Calculated properties

Crystal	Space group	Case	Functional	Remark	Result
Al4AgCo2	R-3m, No. 166	-	DFT-PBEsol	-	density of states within about 0.2 eV of the Fermi level 0.550 states/eV per atom; spin polarisation near the Fermi level -26.08 %; shear modulus (Hill average) 53.69 GPa; Young's modulus (Hill average) 141.1 GPa; elastic constant C11 205.3 GPa; elastic constant C12 99.73 GPa
AgCuSn	F-43m	-	OFR2	-	density of states within about 0.2 eV of the Fermi level 0.362 states/eV per atom; mean Fermi velocity 11.47 10⁵ m/s
Ag5SF4	I4/m	(100) surface, 7.8 Å film	DFT-HSE06	-	density of states within about 0.2 eV of the Fermi level 0.236 states/eV per atom
WV	Fd-3m, No. 227	-	DFT-HSE06	-	density of states within about 0.2 eV of the Fermi level 0.790 states/eV per atom; mean Fermi velocity 5.830 10⁵ m/s
Ag2Pd(001)	Pnma, No. 62	18.1 Å thin film	optB88-vdW	-	density of states within about 0.2 eV of the Fermi level 0.336 states/eV per atom
CoIr2Ge4	-	thin film exposing the (110) face, about 10 Å thick, orientation given in the ordered crystal's axes, with silicon in place of the outermost germanium	HSEsol	-	density of states within about 0.2 eV of the Fermi level 0.384 states/eV per atom
Sc5SeS5(010)	P-1, No. 2	16.4 Å thin film	HSE12s	-	density of states within about 0.2 eV of the Fermi level 0.286 states/eV per atom
InZr4C2S(11-20)	P-6m2, No. 187	8.4 Å thin film	MS-PBEl	-	density of states within about 0.2 eV of the Fermi level 0.591 states/eV per atom
NiNbTa(010)	Fddd, No. 70	8.4 Å thin film	MVS	-	density of states within about 0.2 eV of the Fermi level 0.986 states/eV per atom
TiNb	Pm-3m	(110) surface, 4.6 Å film	DFT-HSE06	-	density of states within about 0.2 eV of the Fermi level 1.112 states/eV per atom
Zn5FeSc6(001)	Immm, No. 71	20.6 Å thin film	DFT-r2SCAN	-	density of states within about 0.2 eV of the Fermi level 0.676 states/eV per atom
Bi2InTe4	R-3m, No. 166	two-dimensional (2D) nanosheet, 2L	DFT (LDA)	-	density of states within about 0.2 eV of the Fermi level 0.468 states/eV per atom
CuRu4Ti5	P4/m, No. 83	-	DFT-r2SCAN	-	density of states within about 0.2 eV of the Fermi level 0.659 states/eV per atom
InNb5	P4/mmm, No. 123	-	DFT-r2SCAN	-	density of states within about 0.2 eV of the Fermi level 0.759 states/eV per atom
CaLaCo4P4	P4/mmm	(101) surface, 10.6 Å film	vdW-DF-C09	-	density of states within about 0.2 eV of the Fermi level 0.757 states/eV per atom; spin polarisation near the Fermi level 6.82 %; largest spin moment on one atom 0.181 μB
Ru2LaSi2N	I4/mmm, No. 139	-	SCAN+rVV10	-	density of states within about 0.2 eV of the Fermi level 0.246 states/eV per atom
Nb2PtSe6	C2/m, No. 12	-	r2SCAN+rVV10+SOC	-	density of states within about 0.2 eV of the Fermi level 0.182 states/eV per atom
NiPtCo4Fe4(010)	Amm2, No. 38	5.4 Å thin film	DFT-PBEsol	-	density of states within about 0.2 eV of the Fermi level 1.202 states/eV per atom; spin polarisation near the Fermi level -65.66 %; largest spin moment on one atom 2.973 μB
Bi4Pt3Te2(10-10)	P31m, No. 157	12.2 Å thin film	DFT-r2SCAN	-	density of states within about 0.2 eV of the Fermi level 0.458 states/eV per atom
Fe4Pt2Pd2Ni	-	(100) film, about 11 Å thick (on the ordered crystal's own axes), with Ag for the outermost Pd	DFT-PBEsol	doubtful	density of states within about 0.2 eV of the Fermi level 0.848 states/eV per atom; spin polarisation near the Fermi level -50.73 %
SnRh6Mg5(010)	Cmmm, No. 65	19.7 Å thin film	DFT-HSE06	doubtful	density of states within about 0.2 eV of the Fermi level 0.378 states/eV per atom
MoPt3Cu2	P4/mmm	-	r2SCAN+SOC	-	density of states within about 0.2 eV of the Fermi level 0.602 states/eV per atom
InIr8	I4/mmm, No. 139	-	r2SCAN+SOC	-	density of states within about 0.2 eV of the Fermi level 1.044 states/eV per atom
In4PdIrBa2(010)	Amm2, No. 38	11.3 Å thin film	DFT (LDA)	-	density of states within about 0.2 eV of the Fermi level 0.605 states/eV per atom